Computed values

At the DFT-PBE level, the (001) surface plane of argutite (GeO2) (film 7.2 angstroms in thickness) shows an IP of 6.99 eV.
According to PBE+D3, the (010) surface plane of Cd2S2SeZn (space group Imm2, #44) (film 18.2 angstroms in thickness) has an IP of 5.69 eV.
At the HSE06+D3(BJ) level, the (010) surface of In3PSb2 (space group Imm2) (13.4 Å film) shows an IP of 4.94 eV.
According to DFT (LDA), the (001) surface plane of baddeleyite-type HfO2 (film 10.4 angstroms in thickness) (remark: doubtful: the cells may differ in a second way, such as a distortion that only some of them made, so their differences needn't come from the stated change) has an IP of 7.42 eV.
According to DFT-PBEsol, the (11-20) surface plane of CuPt-ordered AlInP2 (space group R3m, #160) (film 6.1 angstroms in thickness) has an IP of 5.48 eV.
At the DFT (LDA) level, the (010) surface plane of Mg4Se3Te (space group Cm, #8) (film 8.6 angstroms in thickness) shows an IP of 6.20 eV.
At the HSE03 level, the (11-20) surface plane of wurtzite CdO (film 5.5 angstroms in thickness) shows an IP of 6.48 eV.
According to DFT (LDA), a sheet of Ga5InS2Se4 (space group Cm, #8) (2 monolayers) (remark: doubtful) has an IP of 5.75 eV.
At the DFT-PBE level, the (11-20) surface plane of Mg3P2 (space group P-3m1, #164) (film 6.2 angstroms in thickness) shows an IP of 4.63 eV.
At the DFT (r2SCAN) level, a sheet of HfZrS4 (space group P2/m) (1 layer) shows an IP of 6.69 eV.
According to DFT (r2SCAN), the (010) surface plane of AlAs5In4 (space group Cm, #8) (film 6.5 angstroms in thickness) has an IP of 5.24 eV.
According to DFT (LDA), a sheet of Ga2SSe (space group P3m1, #156) (1-layer) (remark: doubtful) has an IP of 5.97 eV.
At the DFT-PBEsol level, the (11-20) surface plane of 3R-CuInO2 (film 8.3 angstroms in thickness) shows an IP of 4.62 eV.
At the DFT-PBEsol level, a (11-20) film of AlSb (thickness ~11 Å, As replacing the outermost Sb atoms) shows an IP of 5.26 eV.
According to vdW-DF2, a sheet of STeW (space group C2/m, #12) (2 monolayers) has an IP of 4.83 eV.
At the HSE06+D3(BJ) level, the (11-20) surface of Al4P3As (space group R3m) (7.9 Å film) shows an IP of 6.11 eV.